Computed values

Formula & Symmetry & Method & Effective density of valence states at 300 K [per cm³] & Distance to the next valence band of its spin [eV] & Distance to the valence top of the other spin [eV] \\
\hline
NaAg2UCl8 & P-1 & r2SCAN+U & 1.3e+21 & 0.22 & 0.02 \\
K2UBr5 & Pnma & r2SCAN+U & 1.6e+21 & 0.00 & 2.09 \\
LiCa2HgF8 & P-1 & r2SCAN & 6.5e+20 & 0.01 & 0.02 \\
BaCuNpSe3 & P21/m & r2SCAN+rVV10 & 2.7e+19 & 0.00 & 1.05 \\
GaUBr5 & C2/c & r2SCAN+U & 3.5e+19 & 0.12 & 0.21 \\
Sr4Th3PuN8 & R-3m & r2SCAN & 9.3e+18 & 0.14 & 0.50 \\
Sr2CuO2(CO3) & I-42m & r2SCAN & 5.4e+19 & 1.09 & 0.11 \\
PbTa3(PO4)6 & R3 & r2SCAN & 4.9e+20 & 1.90 & 1.86 \\